Computed values

At the DFT (PBE) level, a (111)-oriented surface of L12 FePd₃ in Pm-3m, no. 221 (d_slab = 6.7 Å) shows a vacuum work function of 4.96 eV.